barium calcium tin oxide Ba<sub>2</sub>CaSn<sub>3</sub>O<sub>9</sub> (Cmmm)
functional: LDA
electron effective mass m*: 0.16 m0

scandium bismuth aluminum oxide Sc<sub>2</sub>BiAlO<sub>6</sub> (R3)
functional: r2SCANh
calculated electronic band gap: 3.89 eV

A15 trivanadium silicide (Pm-3n), at 4 GPa
functional: LAK
D(E) averaged from about 0.2 eV below to about 0.2 eV above E<sub>F</sub>: 1.384 states/eV per atom

TlI, sheet
functional: PBE0@PBE
EA: 1.95 eV